Simulation summary

Crystal	Case	Functional	Remark	Average first-shell distance around cadmium [Å]	Cd off-center displacement [Å]	⟨dNN⟩ of the replaced atom in the pure host [Å]
GaP (F-43m) at a substitutional Cd doping level of 3.9×10²⁰ cm⁻³ (Ga-site dopant fraction x = 1.56%)	periodic dopant array, charge state q = 0, cell fixed to the undoped r2SCAN lattice, local symmetry -43m	r2SCAN meta-GGA	not checked against measurements	2.488	0.00	2.361
InSb (F-43m) with Cd on 3.12% of the In sites (4.5×10²⁰ cm⁻³)	periodic array of neutral dopants, at the undoped r2SCAN+rVV10 lattice, site symmetry -43m	r2SCAN meta-GGA	not checked against measurements	2.790	0.00	2.824